{"formula": "Ti2AlC (0001)/SnS (100)", "xc": "r²SCAN+rVV10", "remark": "this method failed a lab check: work of separation", "W_sep [J/m²]": 3.32}